C<sub>5</sub>H<sub>6</sub>BrClN<sub>4</sub> (C2/c) / r2SCAN+SOC / spin splitting of the valence band: 0.00 meV / valence-band spin-splitting constant: 0.00 eV Å / spin-splitting energy ΔE (CB): 0.00 meV / spin-splitting coefficient α for conduction electrons: 0.00 eV Å
IrBiP (P2<sub>1</sub>/c) / r2SCAN / theoretical SOC-corrected minimum direct gap: 0.32 eV
LaFe<sub>2</sub>Si (R3m) / r2SCAN / formation energy per atom: -0.3 eV per atom
BaCuFeCmO<sub>5</sub> (P4mm) / r2SCAN+U shifted to the HSE06 gap / n<sub>∞</sub>: 2.23 / high-frequency dielectric constant: 4.97 / n at 589 nm: 2.35 / static electronic birefringence: 0.220 / birefringence (λ = 589 nm): 0.316 / optical absorption edge at 1 μm⁻¹ (direct transitions only): 3.03 eV
ScPO<sub>4</sub> (P6<sub>3</sub>mc) / r2SCAN+SOC / spin splitting of the valence band: 0.00 meV / spin-splitting energy ΔE (CB): 0.00 meV
CePr<sub>2</sub>SmN<sub>4</sub> (P2/m) / r2SCAN (remark: 4f levels left out) / theoretical bandgap energy: 0.0 eV
ordered Mg<sub>0.5</sub>Zn<sub>0.5</sub>Au (P4/mmm) / r2SCAN / zz component of the Mg electric-field-gradient tensor in its principal axis system: -0.35 ×10²¹ V/m² / (V<sub>xx</sub> − V<sub>yy</sub>)/V<sub>zz</sub> at the Mg site: 0.00 / modulus of the magnesium nuclear quadrupole coupling e²Qq/h: 1.69 MHz / frequency of the uppermost Mg NQR line: 0.508 MHz / zz component of the Zn electric-field-gradient tensor in its principal axis system: 1.13 ×10²¹ V/m² / (V<sub>xx</sub> − V<sub>yy</sub>)/V<sub>zz</sub> at the Zn site: 0.00
Au<sub>3</sub>Si (Pmmn) / r2SCAN / spectral width of the indefinite-permittivity range: 0.00 eV / mean imaginary part of the interband dielectric function from 800 to 2500 nm: 52